Mn2Te3 [P63/mcm, #193], (10-11) facet, d_slab = 6.1 Å; r²SCAN; work function: 4.72 eV
Al2Ga3In2Sb7 [Imm2, #44], neutral antisite aluminum on the antimony sublattice (site 5 of 7), 28-atom host supercell, chemical potentials taken from the elemental phases; MACE-MPA-0+D3(BJ) (machine-learned potential); formation energy: 1.24 eV